Computed values

perovskite SrSnO3, (001) film at +3% biaxial strain, space group Pnma by r2SCAN+rVV10 (remark: not checked against measurements) -> effective coordination number of Sn 5.9, largest displacement of Sn from its ideal site 0.00 Å, largest displacement of O from its ideal site 0.46 Å